First-principles data

When the (0001) surface of Li2MoN2 [P63/mmc] is calculated with r2SCAN, the ionisation energy is 2.44 eV.
When a (100)-oriented surface of cubic K3SbSe3 [P213] is calculated with r2SCAN+rVV10, the ionisation energy is 4.31 eV.
When a (010)-oriented surface of orthorhombic MgNb2O4 [Pnnm] is calculated with r2SCAN, the ionisation energy is 2.57 eV.
We ran r2SCAN+rVV10 on a (201)-oriented surface of orthorhombic Ca2SnS4 [Cmmm] and found that its ionisation energy is 5.55 eV.
When a (10-10)-oriented surface of hexagonal SrCN2 [P63/mmc] is calculated with r2SCAN, the ionisation energy is 4.94 eV.
We ran r2SCAN on a (11-1)-oriented surface of monoclinic ZrO2 [P21/c] and found that its ionisation energy is 6.83 eV.
We ran r2SCAN+U on a (110)-oriented surface of tetragonal NiAl2O4 [P4122] and found that its ionisation energy is 5.88 eV.
When a (100)-oriented surface of cubic Cu6HfWTe4Se4 [F-43m] is calculated with r2SCAN, the ionisation energy is 4.61 eV.